DFT results

Calculations on the Au_In defect in L12 Pt3In (1 out of 8) with DFT (LDA) yield a density of states N(E) averaged over approximately E_F ± 0.4 eV of 0.793 states/eV per atom.
Calculations on the (100) surface of PdF4 (Fdd2) (11.5 Å film) with DFT (r2SCAN) yield an IP of 8.95 eV.
Calculations on the S_At defect in Fr2LiYAt6 (Fm-3m) (1 out of 24) with mBEEF (remark: doubtful: it includes the strain energy of another functional's geometry) yield a substitution energy E_sub of 1.68 eV.
With r²SCAN+rVV10, we obtain for the Ir_Co defect in ScHfRuCo (F-43m) (1 out of 8) a spin polarization around the Fermi energy of 25.78 % and a maximum local spin moment of 1.083 μ_B.
With DFT (r2SCAN), we obtain for the neutral Vac_La defect in La2ScRh4P3 (P-4m2) (simulation box of 30 atoms) a density of states N(E) averaged over approximately E_F ± 0.4 eV of 0.515 states/eV per atom.
With DFT (r2SCAN), we obtain for Y4SnSbS2 (P2/m) a density of 5.352 g/cm3, a nearest-neighbor distance averaged over all atoms of 2.911 Å, a cell length a of 7.207 Å, a b of 4.168 Å, a c-axis length of 7.232 Å and a lattice parameter β (conventional cell) of 109.5 degrees.
Calculations on the (010) surface of Y6PdCu5 (Cmmm) (7.3 Å film) with PET-OMAD-S (machine-learned potential) yield a γ_surf of 1.07 J m-2.
With DFT (LDA), we obtain for Ca2PtAu (010) (Amm2) (d_slab = 7.8 Å) a density of states N(E) averaged over approximately E_F ± 0.2 eV of 0.426 states/eV per atom.
With hybrid DFT (HSE06), we obtain for the Si_Bi defect in Mg2BiPO6 (Cmcm) (1 out of 4) a cell length a of 7.772 Å, a b of 12.01 Å, a c-axis length of 5.222 Å, an average bond length at the dopant site (4 nearest neighbors) of 1.780 Å and a change in average atomic volume of -1.446 %.
With DFT (r2SCAN), we obtain for the neutral O_i defect in Fe2Co2PtNi3 (Pmm2) (simulation box of 32 atoms) a density of states N(E) averaged over approximately E_F ± 0.4 eV of 0.610 states/eV per atom, a spin polarization around the Fermi energy of -59.06 %, a M_tot per cell of 49.63 μ_B and a maximum local spin moment of 3.234 μ_B.
Calculations on half-Heusler TiPtGe with DFT (r2SCAN) yield a polycrystalline P-wave velocity of 5.079 km/s, a speed of sound (shear waves, polycrystal) of 2.600 km/s and a Debye temperature derived from elastic moduli of 333.8 K.
With PET-OMat-S (machine-learned potential), we obtain for Pu2TaRh9 (P-3m1) a speed of sound (shear waves, polycrystal) of 2.490 km/s and a Debye temperature derived from elastic moduli of 331.9 K.
With PBEsol+SOC, we obtain for infinite-layer SrCuO2 (P4/mmm) a density of states N(E) averaged over approximately E_F ± 0.4 eV of 0.219 states/eV per atom.
Calculations on Fe3PtNi4 (P-1) with DFT (r2SCAN) yield a cell volume per atom of 11.7 Å³/atom.
With DFT (r2SCAN), we obtain for BaSiP2O8 (C2/m) a cell length a of 7.903 Å, a b of 4.974 Å and a c-axis length of 7.658 Å.
Calculations on Ti2V4W3 (P-3m1) with hybrid DFT (HSE06) yield a density of states N(E) averaged over approximately E_F ± 0.2 eV of 1.156 states/eV per atom.
Calculations on Ni3InAl2 (P4/mmm) with r²SCAN+rVV10 (remark: doubtful: it includes the strain energy of another functional's geometry) yield a formation energy of -0.49 eV atom⁻¹.
Calculations on the N_O defect (site 5 of 8) in MgCdZn6O8 (Pm) (1 out of 16) with hybrid DFT (HSE06) yield a substitution energy E_sub of 5.69 eV.
With DFT (r2SCAN), we obtain for MnCr2GeSe6 (R3) a cell length a of 6.475 Å and a c-axis length of 17.33 Å.
With DFT (LDA), we obtain for Ag4Cu (100) (Cmcm) (d_slab = 7.9 Å) a theoretical bandgap of 0.00 eV.
With HSE06+D3(BJ), we obtain for a neutral S vacancy (site 3 of 6) in HfZrPtS6 (P3m1) (36-atom cell, from the pure elements) (remark: doubtful: it includes the strain energy of another functional's geometry) an energy of formation of 4.50 eV.
Calculations on ScHfAu4 (010) (C2/m) (d_slab = 8.8 Å) with optB88-vdW yield a density of states N(E) averaged over approximately E_F ± 0.2 eV of 0.560 states/eV per atom.
With r²SCAN+SOC, we obtain for a 2D form of InAt3 (C2/m) (N = 2 layers) an IP of 5.12 eV.
Calculations on the neutral Vac_Na defect (2-fold site) in RbNa5As2 (Immm) (simulation box of 32 atoms) with DFT (r2SCAN) yield an average outward movement of the atoms coordinating the defect site of 0.106 Å and a largest displacement of a host atom of 0.115 Å.
With DFT (PBEsol), we obtain for the Cd_Mn defect in orthorhombic lanthanum manganese oxide (1 out of 8) (remark: doubtful: the moment doesn't fit the electron count, so bands are partly filled on this k-mesh) a M_tot per cell of 26.45 μ_B and a maximum local spin moment of 3.439 μ_B.
With hybrid DFT (HSE06), we obtain for VW2Cr3 (P4/mmm) (remark: doubtful: it includes the strain energy of another functional's geometry) a formation energy of 0.44 eV atom⁻¹.
With DFT (r2SCAN), we obtain for LaY5Bi6 (010) (C2/m) (d_slab = 20.0 Å) a work function φ of 3.91 eV.
With HSE12, we obtain for CaInGe (P63/mmc) a density of states N(E) averaged over approximately E_F ± 0.4 eV of 0.142 states/eV per atom.
Calculations on NbPd (101) (P4/mmm) (d_slab = 11.5 Å) with DFT (r2SCAN) yield a γ_surf of 2.13 J m-2.
With DFT (LDA), we obtain for a neutral Sb vacancy (site 2 of 3) in B6P2AsSb3 (P3m1) (48-atom cell) a M_tot per cell of 1 μ_B and a maximum local spin moment of 0.648 μ_B.
With SevenNet-0 (machine-learned potential), we obtain for RhCoRu2Ni2 (Cm) a cell volume per atom of 12.5 Å³/atom.
With PET-OMat-S (machine-learned potential), we obtain for a neutral Sn interstitial in Sn3Ge4 (P-1) (28-atom cell, Ge-rich) an energy of formation of 2.04 eV.